Computed values

Compound  Symmetry  System  Functional  Surface energy [J/m^2]
Na2UF6  P-3  (11-20) surface, ending in half a plane of F over half a plane of F and F  r2SCAN+U  0.5
(010) monoclinic Au₂P₃ surface  C2/m  terminated by a half layer of Au, with 2 P beneath  DFT (r2SCAN)  0.8
(001) tetragonal Co₂ZnGa surface  I4/mmm  terminated by a half layer of Co, with ZnGa beneath  DFT (r2SCAN)  2.2
(0001) rhombohedral RbTbS₂ surface  R3̄m  terminated by a half layer of Rb, with S beneath  r2SCAN+rVV10  0.7